Calculated properties

an isolated pair of neutral Te and Cs atoms (lowest electronic state found, head-on collision, by centre-of-mass energy) was studied in scalar-relativistic CCSD(T) (remark: not checked against measurements), where its internuclear separation at closest approach for E = 1 eV equals 2.399 Å, its internuclear separation at closest approach for E = 3 eV equals 2.255 Å, its internuclear separation at closest approach for E = 10 eV equals 1.992 Å, its internuclear separation at closest approach for E = 30 eV equals 1.682 Å, its internuclear separation at closest approach for E = 100 eV equals 1.333 Å and its internuclear separation at closest approach for E = 300 eV equals 1.032 Å.

a two-atom system of uncharged Cd and W in free space (head-on impact, CM-frame energies, lowest electronic state obtained) was studied in scalar-relativistic LDA (remark: not checked against measurements), where its internuclear separation at closest approach for E = 300 eV equals 0.969 Å, its internuclear separation at closest approach for E = 1000 eV equals 0.733 Å and its internuclear separation at closest approach for E = 3000 eV equals 0.540 Å.

Within scalar-relativistic CCSD(T), a two-atom system of uncharged Li and Ta in free space (head-on impact, CM-frame energies, lowest electronic state obtained) (remark: not checked against measurements; lacks spin-orbit coupling, which matters here) is found to have an internuclear separation at closest approach for E = 1 eV of 1.825 Å, an internuclear separation at closest approach for E = 3 eV of 1.572 Å, an internuclear separation at closest approach for E = 10 eV of 1.246 Å, an internuclear separation at closest approach for E = 30 eV of 0.999 Å and an internuclear separation at closest approach for E = 100 eV of 0.740 Å.

Within scalar-relativistic Hartree-Fock, a two-atom system of uncharged Li and O in free space (head-on impact, CM-frame energies, lowest electronic state obtained) (remark: not checked against measurements) is found to have an internuclear separation at closest approach for E = 1000 eV of 0.1557 Å and an internuclear separation at closest approach for E = 3000 eV of 0.0749 Å.

a two-atom system of uncharged Sc and Pb in free space (head-on impact, CM-frame energies, lowest electronic state obtained) was studied in scalar-relativistic MP2 (remark: not checked against measurements), where its internuclear separation at closest approach for E = 300 eV equals 0.895 Å, its internuclear separation at closest approach for E = 1000 eV equals 0.649 Å and its internuclear separation at closest approach for E = 3000 eV equals 0.4592 Å.

an isolated pair of neutral Pt and Pb atoms (lowest electronic state found, head-on collision, by centre-of-mass energy) was studied in scalar-relativistic LDA (remark: not checked against measurements), where its internuclear separation at closest approach for E = 300 eV equals 1.053 Å, its internuclear separation at closest approach for E = 1000 eV equals 0.800 Å and its internuclear separation at closest approach for E = 3000 eV equals 0.601 Å.

Within scalar-relativistic Hartree-Fock, an isolated pair of neutral Br and Hg atoms (lowest electronic state found, head-on collision, by centre-of-mass energy) (remark: not checked against measurements) is found to have an internuclear separation at closest approach for E = 1 eV of 2.105 Å, an internuclear separation at closest approach for E = 3 eV of 1.959 Å, an internuclear separation at closest approach for E = 10 eV of 1.731 Å, an internuclear separation at closest approach for E = 30 eV of 1.481 Å, an internuclear separation at closest approach for E = 100 eV of 1.196 Å and an internuclear separation at closest approach for E = 300 eV of 0.953 Å.

a two-atom system of uncharged Na and Si in free space (head-on impact, CM-frame energies, lowest electronic state obtained) was studied in scalar-relativistic LDA (remark: not checked against measurements), where its internuclear separation at closest approach for E = 1 eV equals 1.851 Å, its internuclear separation at closest approach for E = 3 eV equals 1.682 Å, its internuclear separation at closest approach for E = 10 eV equals 1.365 Å, its internuclear separation at closest approach for E = 30 eV equals 1.051 Å, its internuclear separation at closest approach for E = 100 eV equals 0.785 Å and its internuclear separation at closest approach for E = 300 eV equals 0.578 Å.

Within scalar-relativistic r2SCAN, a two-atom system of uncharged Mn and Re in free space (head-on impact, CM-frame energies, lowest electronic state obtained) (remark: not checked against measurements; lacks spin-orbit coupling, which matters here) is found to have an internuclear separation at closest approach for E = 1 eV of 1.694 Å, an internuclear separation at closest approach for E = 3 eV of 1.584 Å, an internuclear separation at closest approach for E = 10 eV of 1.428 Å, an internuclear separation at closest approach for E = 30 eV of 1.257 Å and an internuclear separation at closest approach for E = 100 eV of 1.043 Å.

Within scalar-relativistic LDA, a two-atom system of uncharged Na and Te in free space (head-on impact, CM-frame energies, lowest electronic state obtained) (remark: not checked against measurements) is found to have an internuclear separation at closest approach for E = 1000 eV of 0.515 Å and an internuclear separation at closest approach for E = 3000 eV of 0.3452 Å.

a two-atom system of uncharged Mg and Y in free space (head-on impact, CM-frame energies, lowest electronic state obtained) was studied in scalar-relativistic Hartree-Fock (remark: not checked against measurements), where its internuclear separation at closest approach for E = 1 eV equals 2.489 Å, its internuclear separation at closest approach for E = 3 eV equals 2.129 Å, its internuclear separation at closest approach for E = 10 eV equals 1.698 Å, its internuclear separation at closest approach for E = 30 eV equals 1.349 Å, its internuclear separation at closest approach for E = 100 eV equals 1.001 Å and its internuclear separation at closest approach for E = 300 eV equals 0.720 Å.

a two-atom system of uncharged Fe and Ru in free space (head-on impact, CM-frame energies, lowest electronic state obtained) was studied in scalar-relativistic LDA (remark: not checked against measurements), where its internuclear separation at closest approach for E = 1 eV equals 1.490 Å, its internuclear separation at closest approach for E = 3 eV equals 1.444 Å, its internuclear separation at closest approach for E = 10 eV equals 1.342 Å, its internuclear separation at closest approach for E = 30 eV equals 1.198 Å, its internuclear separation at closest approach for E = 100 eV equals 0.996 Å and its internuclear separation at closest approach for E = 300 eV equals 0.796 Å.

an isolated pair of neutral B and V atoms (lowest electronic state found, head-on collision, by centre-of-mass energy) was studied in scalar-relativistic MP2 (remark: not checked against measurements), where its internuclear separation at closest approach for E = 3000 eV equals 0.1852 Å.

a two-atom system of uncharged Ar and Kr in free space (head-on impact, CM-frame energies, lowest electronic state obtained) was studied in scalar-relativistic PBE0 (remark: the same calculation in r2SCAN missed its lab check on noble gases' repulsion below 80 eV), where its internuclear separation at closest approach for E = 1 eV equals 2.548 Å, its internuclear separation at closest approach for E = 3 eV equals 2.222 Å, its internuclear separation at closest approach for E = 10 eV equals 1.839 Å, its internuclear separation at closest approach for E = 30 eV equals 1.462 Å, its internuclear separation at closest approach for E = 100 eV equals 1.082 Å and its internuclear separation at closest approach for E = 300 eV equals 0.795 Å.

Within scalar-relativistic r2SCAN, a two-atom system of uncharged N and V in free space (head-on impact, CM-frame energies, lowest electronic state obtained) (remark: not checked against measurements) is found to have an internuclear separation at closest approach for E = 300 eV of 0.541 Å, an internuclear separation at closest approach for E = 1000 eV of 0.3473 Å and an internuclear separation at closest approach for E = 3000 eV of 0.2142 Å.

Within scalar-relativistic CCSD(T), a two-atom system of uncharged Li and Ar in free space (head-on impact, CM-frame energies, lowest electronic state obtained) (remark: not checked against measurements) is found to have an internuclear separation at closest approach for E = 1000 eV of 0.2378 Å and an internuclear separation at closest approach for E = 3000 eV of 0.1243 Å.

a two-atom system of uncharged Al and Ba in free space (head-on impact, CM-frame energies, lowest electronic state obtained) was studied in scalar-relativistic PBE0 (remark: not checked against measurements), where its internuclear separation at closest approach for E = 1 eV equals 2.289 Å, its internuclear separation at closest approach for E = 3 eV equals 2.068 Å, its internuclear separation at closest approach for E = 10 eV equals 1.753 Å, its internuclear separation at closest approach for E = 30 eV equals 1.449 Å, its internuclear separation at closest approach for E = 100 eV equals 1.099 Å and its internuclear separation at closest approach for E = 300 eV equals 0.801 Å.

a two-atom system of uncharged Cu and Cd in free space (head-on impact, CM-frame energies, lowest electronic state obtained) was studied in scalar-relativistic PBE0 (remark: not checked against measurements), where its internuclear separation at closest approach for E = 1 eV equals 1.993 Å, its internuclear separation at closest approach for E = 3 eV equals 1.834 Å, its internuclear separation at closest approach for E = 10 eV equals 1.603 Å, its internuclear separation at closest approach for E = 30 eV equals 1.366 Å, its internuclear separation at closest approach for E = 100 eV equals 1.100 Å and its internuclear separation at closest approach for E = 300 eV equals 0.853 Å.

a two-atom system of uncharged N and Kr in free space (head-on impact, CM-frame energies, lowest electronic state obtained) was studied in scalar-relativistic LDA (remark: not checked against measurements), where its internuclear separation at closest approach for E = 1000 eV equals 0.4033 Å and its internuclear separation at closest approach for E = 3000 eV equals 0.2559 Å.

Within scalar-relativistic ωB97M-V, a two-atom system of uncharged O and Tc in free space (head-on impact, CM-frame energies, lowest electronic state obtained) (remark: not checked against measurements) is found to have an internuclear separation at closest approach for E = 1 eV of 1.284 Å, an internuclear separation at closest approach for E = 3 eV of 1.245 Å, an internuclear separation at closest approach for E = 10 eV of 1.151 Å, an internuclear separation at closest approach for E = 30 eV of 1.011 Å, an internuclear separation at closest approach for E = 100 eV of 0.820 Å and an internuclear separation at closest approach for E = 300 eV of 0.641 Å.

a two-atom system of uncharged Si and Mo in free space (head-on impact, CM-frame energies, lowest electronic state obtained) was studied in scalar-relativistic MP2 (remark: not checked against measurements; less sure, as one determinant describes the pair poorly), where its internuclear separation at closest approach for E = 30 eV equals 1.270 Å.

an isolated pair of neutral Br and Y atoms (lowest electronic state found, head-on collision, by centre-of-mass energy) was studied in scalar-relativistic PBE0 (remark: not checked against measurements), where its internuclear separation at closest approach for E = 1 eV equals 1.895 Å, its internuclear separation at closest approach for E = 3 eV equals 1.829 Å, its internuclear separation at closest approach for E = 10 eV equals 1.675 Å, its internuclear separation at closest approach for E = 30 eV equals 1.455 Å, its internuclear separation at closest approach for E = 100 eV equals 1.151 Å and its internuclear separation at closest approach for E = 300 eV equals 0.876 Å.

Within scalar-relativistic ωB97M-V, a two-atom system of uncharged Kr and Sn in free space (head-on impact, CM-frame energies, lowest electronic state obtained) (remark: not checked against measurements) is found to have an internuclear separation at closest approach for E = 1000 eV of 0.681 Å and an internuclear separation at closest approach for E = 3000 eV of 0.4784 Å.

Within scalar-relativistic ωB97M-V, a two-atom system of uncharged Rb and Au in free space (head-on impact, CM-frame energies, lowest electronic state obtained) (remark: not checked against measurements) is found to have an internuclear separation at closest approach for E = 1 eV of 2.089 Å, an internuclear separation at closest approach for E = 3 eV of 1.961 Å, an internuclear separation at closest approach for E = 10 eV of 1.732 Å, an internuclear separation at closest approach for E = 30 eV of 1.481 Å, an internuclear separation at closest approach for E = 100 eV of 1.200 Å and an internuclear separation at closest approach for E = 300 eV of 0.958 Å.

a two-atom system of uncharged C and Cl in free space (head-on impact, CM-frame energies, lowest electronic state obtained) was studied in scalar-relativistic Hartree-Fock (remark: not checked against measurements), where its internuclear separation at closest approach for E = 1000 eV equals 0.3086 Å and its internuclear separation at closest approach for E = 3000 eV equals 0.1788 Å.

a two-atom system of uncharged N and Ca in free space (head-on impact, CM-frame energies, lowest electronic state obtained) was studied in scalar-relativistic r2SCAN (remark: not checked against measurements; the basis may hold a barely bound electron too tightly), where its internuclear separation at closest approach for E = 300 eV equals 0.544 Å.

a two-atom system of uncharged Al and Cl in free space (head-on impact, CM-frame energies, lowest electronic state obtained) was studied in scalar-relativistic r2SCAN (remark: not checked against measurements), where its internuclear separation at closest approach for E = 1000 eV equals 0.4131 Å and its internuclear separation at closest approach for E = 3000 eV equals 0.2491 Å.

Within scalar-relativistic Hartree-Fock, a two-atom system of uncharged Y and Cs in free space (head-on impact, CM-frame energies, lowest electronic state obtained) (remark: not checked against measurements) is found to have an internuclear separation at closest approach for E = 1 eV of 2.880 Å, an internuclear separation at closest approach for E = 3 eV of 2.476 Å, an internuclear separation at closest approach for E = 10 eV of 2.052 Å, an internuclear separation at closest approach for E = 30 eV of 1.683 Å, an internuclear separation at closest approach for E = 100 eV of 1.305 Å and an internuclear separation at closest approach for E = 300 eV of 0.988 Å.

Within scalar-relativistic Hartree-Fock, a two-atom system of uncharged Cr and W in free space (head-on impact, CM-frame energies, lowest electronic state obtained) (remark: not checked against measurements) is found to have an internuclear separation at closest approach for E = 300 eV of 0.841 Å, an internuclear separation at closest approach for E = 1000 eV of 0.631 Å and an internuclear separation at closest approach for E = 3000 eV of 0.4545 Å.

Within scalar-relativistic r2SCAN, a two-atom system of uncharged Te and W in free space (head-on impact, CM-frame energies, lowest electronic state obtained) (remark: not checked against measurements; lacks spin-orbit coupling, which matters here) is found to have an internuclear separation at closest approach for E = 1 eV of 1.983 Å, an internuclear separation at closest approach for E = 3 eV of 1.910 Å, an internuclear separation at closest approach for E = 10 eV of 1.755 Å, an internuclear separation at closest approach for E = 30 eV of 1.548 Å and an internuclear separation at closest approach for E = 100 eV of 1.260 Å.

Within scalar-relativistic ωB97M-V, a two-atom system of uncharged Cl and Te in free space (head-on impact, CM-frame energies, lowest electronic state obtained) (remark: not checked against measurements) is found to have an internuclear separation at closest approach for E = 1000 eV of 0.590 Å and an internuclear separation at closest approach for E = 3000 eV of 0.3964 Å.

Within scalar-relativistic Hartree-Fock, a two-atom system of uncharged F and Ta in free space (head-on impact, CM-frame energies, lowest electronic state obtained) (remark: not checked against measurements) is found to have an internuclear separation at closest approach for E = 300 eV of 0.694 Å, an internuclear separation at closest approach for E = 1000 eV of 0.4926 Å and an internuclear separation at closest approach for E = 3000 eV of 0.3367 Å.